Compound, Symmetry, Case, Method, Remark, Result, lab value
rhombohedral InAlPSb, R3m, "(11-20) surface plane, 6.4 Å slab", revPBE, -, electron affinity χ 4.66 eV, -
fluorite cadmium difluoride, -, -, DFT (r2SCAN), -, K0 113 GPa, "bulk modulus = 100.53 GPa (fluorite, 295 K, isothermal, ultrasonic pulse)"
orthorhombic PtNi2, Immm, "(100) surface plane, 5.3 Å slab", MEAM (force field), -, E_surf 2.15 J/m2, -
ZrSeTe, P3m1, "sheet, 5 layers", DFT (r2SCAN), -, average DOS within approximately ±0.2 eV of the Fermi level 0.185 states/eV per atom, -
2H-aluminum monophosphide, -, "neutral native phosphorus interstitial (P_{i}), Al-rich environment, 36 atoms per supercell", DFT (PBEsol), -, formation energy 3.98 eV, -
Na2PdC2, P-3m1, "Ag substituting for Pd, 1 in 6", DFT (PBEsol), doubtful, cell spin magnetic moment 0.261 Bohr magnetons; maximum atom-resolved spin moment 0.003 Bohr magnetons, -
MnFeTe2, P-3m1, "(10-10) surface, 7.0 Å film", DFT-LDA, -, net spin moment 1.12 μ_B/atom, -
α-quartz silicon(IV) oxide, P3_221, "(0001) surface plane, 5.4 Å slab", MACE-MPA-0+D3(BJ) (machine-learned potential), -, E_surf 2.41 J/m2, "SiO2 (quartz, P3121): mean surface energy = 0.78 J/m² (powder)"
rhombohedral ordered Sn0.25Ge0.75, R3m, "neutral tin-on-germanium antisite defect (Sn_{Ge}) (next to 3 Ge and 1 Sn), Sn-rich environment, 28 atoms per supercell", PBE+D3(BJ), doubtful: it includes the strain energy of another functional's geometry, formation energy 0.10 eV, -
hexagonal AlB3N4, P6_3mc, -, r²SCAN+rVV10, doubtful: it includes the strain energy of another functional's geometry, mixing enthalpy with respect to P63mc AlN and P63mc BN 222.6 meV/atom, -
cubic LiMg2Ga, Fm-3m, "(110) surface plane, 6.9 Å slab", DFT (PBEsol), -, vacuum work function 3.59 eV, -
MnFeAlGaF10, Cm, -, PBE+U, doubtful: it includes the strain energy of another functional's geometry, mixing enthalpy with respect to C2/m MnFeGa2F10 and C2/m MnFeAl2F10 4.013 meV/atom, -
monoclinic WMoS3Se, Cm, "sheet, number of layers: 1", vdW-DF-cx, doubtful, hole effective mass (harmonic mean over directions) 0.535 mₑ, -
rhombohedral InGaNAs, R3m, -, PET-MAD-S 1.6 (machine-learned potential), -, formation energy per atom 0.10 eV per atom, -
LiBiO2, Pmm2, "neutral F interstitial, under +4.5% of biaxial strain in the (100) plane (on the ordered crystal's own axes), 32-atom cell, from the pure elements", SevenNet-l3i5+D3(BJ) (machine-learned potential), -, formation energy -3.76 eV, -
Cu2STe, P4mm, -, optB86b-vdW, -, theoretical electronic band gap 0.00 eV, -